{"formula": "monoclinic HfO2", "sg": "P21/c", "case": "W on Hf's site next to Zr on Hf's site, charge 0, spin 1, about C1 symmetry, nucleus: Hf with 7 O at 2.04 to 2.24 Å, 3.4 Å from the atom with the most spin", "xc": "DD-PBE0 on HSE06 geometries", "remark": "hardly checked against measurements for such a metal; the isotropic part lacks core polarization", "¹⁷⁷Hf Fermi contact hyperfine interaction [MHz]": 6.19, "dipolar ¹⁷⁷Hf hyperfine coupling constant T (A∥ = a_iso + 2T) [MHz]": 0.23}
{"formula": "HfZrO4", "sg": "Pc", "case": "Al on Zr's site next to interstitial H, polar orthorhombic phase, Hf and Zr in alternate (001) planes, charge -1, spin 1/2, about C1 symmetry, nucleus: Hf with 7 O at 2.05 to 2.27 Å, 3.28 Å from the atom with the most spin", "xc": "r2SCAN on HSE06 geometries", "remark": "hardly checked against measurements for such a metal; this charge is never the stable one; the isotropic part lacks core polarization", "¹⁷⁷Hf Fermi contact hyperfine interaction [MHz]": -14.9, "dipolar ¹⁷⁷Hf hyperfine coupling constant T (A∥ = a_iso + 2T) [MHz]": 3.50}